According to r²SCAN, La2US5 (space group Pnma, no. 62) has a rigidity modulus of 38.0 GPa, a modulus of elasticity in tension of 96.9 GPa, a Poisson's ratio ν of 0.28, a ρ$_{calc}$ of 5.94 g/cm³, a bulk modulus (K) of 70.9 GPa and an A$_U$ of 0.14.

According to r²SCAN, Rb$_2$K$_2$IrO$_4$ (space group C2/m) has a rigidity modulus of 17.4 GPa, a modulus of elasticity in tension of 43.7 GPa, a Poisson's ratio ν of 0.26, a ρ$_{calc}$ of 4.67 g/cm³, a bulk modulus (K) of 26.2 GPa and an A$_U$ of 1.4.

According to r²SCAN, RhPd9Cu2 (space group P4/mmm) has a rigidity modulus of 60.3 GPa, a modulus of elasticity in tension of 163 GPa, a Poisson's ratio ν of 0.35, a ρ$_{calc}$ of 11.4 g/cm³, a bulk modulus (K) of 182 GPa and an A$_U$ of 1.2.

According to r²SCAN, Ca$_3$Mn$_2$Cu$_2$P$_4$ (space group P$\bar{3}$m1) has a rigidity modulus of 52.8 GPa, a modulus of elasticity in tension of 128 GPa, a Poisson's ratio ν of 0.21, a ρ$_{calc}$ of 3.87 g/cm³, a bulk modulus (K) of 72.9 GPa and an A$_U$ of 0.10.

At the r²SCAN level, Zn$_4$B$_6$O$_{12}$Se (space group I$\bar{4}$3m) shows a rigidity modulus of 89.2 GPa, a modulus of elasticity in tension of 231 GPa, a Poisson's ratio ν of 0.30, a ρ$_{calc}$ of 4.39 g/cm³, a bulk modulus (K) of 191 GPa and an A$_U$ of 0.07.

According to r²SCAN, SrCa4Pd5 (space group P4/mmm) has a rigidity modulus of 22.8 GPa, a modulus of elasticity in tension of 60.6 GPa, a Poisson's ratio ν of 0.33, a ρ$_{calc}$ of 5.82 g/cm³, a bulk modulus (K) of 58.3 GPa and an A$_U$ of 0.08.

At the r²SCAN level, YAg$_7$Al$_5$ (space group Imm2) shows a rigidity modulus of 43.4 GPa, a modulus of elasticity in tension of 114 GPa, a Poisson's ratio ν of 0.31, a ρ$_{calc}$ of 7.18 g/cm³, a bulk modulus (K) of 101 GPa and an A$_U$ of 0.38.

According to r²SCAN, Ti2Ni3In2 (space group R-3m) has a rigidity modulus of 54.5 GPa, a modulus of elasticity in tension of 142 GPa, a Poisson's ratio ν of 0.31, a ρ$_{calc}$ of 7.59 g/cm³, a bulk modulus (K) of 123 GPa and an A$_U$ of 0.08.